{"compound": "Zn₄V₂O₉", "space_group": "P2₁", "method": "r2SCAN", "remark": "signs depend on the cell's orientation", "NLO coefficient d14 [pm/V]": 1.21, "NLO coefficient d23 [pm/V]": 0.40, "NLO coefficient d16 [pm/V]": -0.29, "NLO coefficient d22 [pm/V]": 0.14}
{"compound": "AgCu₃In₄Te₈", "space_group": "P1", "method": "r2SCAN and r2SCAN+rVV10", "electronic contribution to the dielectric constant": 11.4, "phonon contribution to the static permittivity": 2.26, "refractive index": 3.38, "optical birefringence": 0.045, "below-bandgap Fresnel reflectance": 0.295, "high-frequency polarizability α∞ [Å³ per formula unit]": 91.0}